Calculations on Ge2Si (space group P-3m1, #164) with GFN1-xTB (tight binding) yield a cell volume per atom of 23.4 Å^3/atom.